FeRuCo8Cu6 (Fmmm) was studied in DFT-r2SCAN (remark: doubtful: it includes the strain energy of another functional's geometry), where its mixing energy relative to RuCo4Cu3 and FeCo4Cu3 in the Pmmm structure equals -1.506 meV per atom.